* CaHAt2 in P-1, #2: r²SCAN+rVV10 enthalpy of formation -1.17 eV/atom
* CrLi5Br4Cl4 in Cmmm, #65: r²SCAN+U enthalpy of formation -1.70 eV/atom